4H-SiC, Si antisite on the C site complexed with a F interstitial, C site with quasi-cubic stacking, spin magnetic moments of 1 μB in the +2 charge state and 0 μB in the +1 charge state, with the +1 state in a metastable atomic configuration / DD-r2SCAN + one-dimensional multiphonon theory with HSE06 coupling (remark: one charge is never the lowest (negative U); the carrier changes its orbital on the way; from an extrapolated curve; such values missed their lab check badly, and real capture can be far faster) / direct multiphonon capture cross-section at 300 K (hole capture at charge +1) 1.1e-17 cm²
wurtzite GaN in P63mc, As on N's site next to B on Ga's site, net spin 0 μB at charge +2 and 1 μB at charge +1 / HSE06 + one-dimensional multiphonon theory (remark: one vibration describes it poorly; such values missed their lab check badly, and real capture can be far faster) / direct multiphonon capture cross-section at 300 K (hole capture at charge +1) 1.2e-16 cm² / direct multiphonon capture cross-section at 150 K (hole capture at charge +1) 1.1e-17 cm² / direct multiphonon capture cross-section at 450 K (hole capture at charge +1) 3.6e-16 cm² / direct multiphonon capture coefficient at 300 K (hole capture at charge +1) 1.2e-09 cm³/s / activation energy of the capture cross-section near 300 K (hole capture at charge +1) 0.08 eV
anatase (TiO2), Y on the Ti site, M_tot = 1 μ_B at q = 0, M_tot = 0 μ_B at q = -1 / DD-r2SCAN + one-dimensional multiphonon theory with HSE06 coupling (remark: the same atoms are lower as another defect; the host also self-traps holes; from an extrapolated curve; near or past the s-wave limit, so it only shows fast capture; such values missed their lab check badly, and real capture can be far faster) / direct multiphonon capture cross-section at 300 K (hole capture at charge -1) 3.5e-14 cm²
bixbyite In2O3 in Ia-3, Au on the In site, In site in a shell of 6 O, mean radius 2.19 Å, charge states +1 and 0 with net moments of 1 μB and 0 μB respectively, the +1 state being metastable / DD-r2SCAN + one-dimensional multiphonon theory with HSE06 coupling (remark: one charge is never the lowest (negative U); other routes probably dominate; such values missed their lab check badly, and real capture can be far faster) / direct multiphonon capture cross-section at 300 K (electron capture at charge +1) 1.8e-16 cm²
monoclinic InGaZnO4 in P2/m, In monovacancy complexed with a H interstitial, cations ordered, In site, first shell of 6 O with mean distance 2.19 Å, m_tot = 1 μB at q = +1 and 0 μB at q = 0 / r2SCAN + one-dimensional multiphonon theory with HSE06 coupling (remark: one charge is never the lowest (negative U); the spin is unsure; such values missed their lab check badly, and real capture can be far faster) / direct multiphonon capture cross-section at 300 K (electron capture at charge +1) 4.2e-14 cm²
beta-Si3N4, Ti on the Si site complexed with a N monovacancy, N site type: 3 × Si at mean 1.73 Å, spin polarization 0 μB at q = +1 and 1 μB at q = 0 / HISS + one-dimensional multiphonon theory with HSE06 coupling (remark: depends on where the coupling is taken; such values missed their lab check badly, and real capture can be far faster) / direct multiphonon capture cross-section at 300 K (hole capture at charge 0) 1.6e-19 cm²
tetragonal SrTiO3 in I4/mcm, Ti monovacancy, overall spin moment 1 μB when the defect charge is -1, 0 μB when it is -2, metastable arrangement when it is -2 / r2SCAN + one-dimensional multiphonon theory with HSE06 coupling (remark: one charge is never the lowest (negative U); depends on the cell's size; may include a distortion of the host itself; from an extrapolated curve; other routes probably dominate; depends on where the coupling is taken; such values missed their lab check badly, and real capture can be far faster) / direct multiphonon capture cross-section at 300 K (hole capture at charge -2) 6.4e-17 cm²
diamond cubic Si in Fd-3m, interstitial C next to interstitial N, net spin 1 μB at charge 0 and 0 μB at charge -1 / HSE06 + one-dimensional multiphonon theory (remark: other routes probably dominate; such values missed their lab check badly, and real capture can be far faster) / direct multiphonon capture cross-section at 300 K (electron capture at charge 0) 1.1e-15 cm² / direct multiphonon capture cross-section at 150 K (electron capture at charge 0) 8.2e-16 cm² / direct multiphonon capture cross-section at 450 K (electron capture at charge 0) 1.4e-15 cm² / direct multiphonon capture coefficient at 300 K (electron capture at charge 0) 2.2e-08 cm³/s / activation energy of the capture cross-section near 300 K (electron capture at charge 0) 0.02 eV
AlN, Ti on the Al site complexed with a H interstitial, overall spin moment 0 μB when the defect charge is +2, 1 μB when it is +1, metastable arrangement when it is +2 / HSE06 + one-dimensional multiphonon theory (remark: one charge is never the lowest (negative U); the pair isn't bound at some charges; from an extrapolated curve; other routes probably dominate; depends on where the coupling is taken; such values missed their lab check badly, and real capture can be far faster) / direct multiphonon capture cross-section at 300 K (electron capture at charge +2) 4.5e-22 cm² / direct multiphonon capture cross-section at 150 K (electron capture at charge +2) 3.7e-22 cm² / direct multiphonon capture cross-section at 450 K (electron capture at charge +2) 1.4e-21 cm² / direct multiphonon capture coefficient at 300 K (electron capture at charge +2) 9.6e-15 cm³/s / activation energy of the capture cross-section near 300 K (electron capture at charge +2) 0.04 eV
GaAs, Cu on the Ga site, M_tot = 1 μ_B at q = -1, M_tot = 0 μ_B at q = -2 / DD-r2SCAN + one-dimensional multiphonon theory with HSE06 coupling (remark: from an extrapolated curve; other routes probably dominate; such values missed their lab check badly, and real capture can be far faster) / direct multiphonon capture cross-section at 300 K (hole capture at charge -2) 1.3e-21 cm²
beta-Ga2O3 in C2/m, Fe on the Ga site complexed with a H interstitial, Ga site type: 6 × O at mean 2.00 Å, spin polarization 4 μB at q = +2 and 5 μB at q = +1 / r2SCAN + one-dimensional multiphonon theory with HSE06 coupling (remark: the pair isn't bound at some charges; the host also self-traps holes; from an extrapolated curve; the repulsion is overstated; such values missed their lab check badly, and real capture can be far faster) / direct multiphonon capture cross-section at 300 K (hole capture at charge +1) 1.5e-22 cm²
ordered Hf0.5Zr0.5O2 in Pc, W on the Hf site complexed with a H interstitial, overall spin moment 1 μB when the defect charge is 0, 2 μB when it is -1, metastable arrangement when it is 0 / DD-r2SCAN + one-dimensional multiphonon theory with HSE06 coupling (remark: such values missed their lab check badly, and real capture can be far faster) / direct multiphonon capture cross-section at 300 K (electron capture at charge 0) 4.9e-17 cm²
InP, Pt on the In site, M_tot = 2 μ_B at q = +1, M_tot = 3 μ_B at q = 0 / DD-r2SCAN + one-dimensional multiphonon theory with HSE06 coupling (remark: the spin is unsure; from an extrapolated curve; such values missed their lab check badly, and real capture can be far faster) / direct multiphonon capture cross-section at 300 K (hole capture at charge 0) 1.8e-15 cm²
hafnon (HfSiO4), Y on the Hf site, M_tot = 1 μ_B at q = 0, M_tot = 0 μ_B at q = -1 / HSE06 + one-dimensional multiphonon theory (remark: the carrier changes its orbital on the way; depends on the cell's size; from an extrapolated curve; other routes probably dominate; near or past the s-wave limit, so it only shows fast capture; such values missed their lab check badly, and real capture can be far faster) / direct multiphonon capture cross-section at 300 K (hole capture at charge -1) 5.3e-15 cm² / direct multiphonon capture cross-section at 450 K (hole capture at charge -1) 1.2e-14 cm² / direct multiphonon capture coefficient at 300 K (hole capture at charge -1) 3.3e-08 cm³/s / activation energy of the capture cross-section near 300 K (hole capture at charge -1) 0.06 eV
HfO2 in Pca21, W on Hf's site, net spin 1 μB at charge -3 and 0 μB at charge -4 / r2SCAN + one-dimensional multiphonon theory with HSE06 coupling (remark: the repulsion is overstated; such values missed their lab check badly, and real capture can be far faster) / direct multiphonon capture cross-section at 300 K (electron capture at charge -3) 3.6e-22 cm²
MgO, Cr on the Mg site, M_tot = 2 μ_B at q = +2, M_tot = 3 μ_B at q = +1 / DD-r2SCAN + one-dimensional multiphonon theory with HSE06 coupling (remark: the carrier changes its orbital on the way; from an extrapolated curve; other routes probably dominate; such values missed their lab check badly, and real capture can be far faster) / direct multiphonon capture cross-section at 300 K (hole capture at charge +1) 1.7e-22 cm²